* gaseous Sb(OH)(OiPr)2⁻, doublet, anion of: hydroxodiisopropoxoantimony: ωB97X-D3(BJ) Hirshfeld partial charge on antimony 0.22 e, Hirshfeld charge on the OH ligand -0.25 e, least positive Hirshfeld charge on one isopropoxo ligand -0.50 e, most positive Hirshfeld charge on one isopropoxo ligand -0.47 e, Hirshfeld spin population ρ_spin(Sb) 0.78, OH ligand Hirshfeld spin population 0.07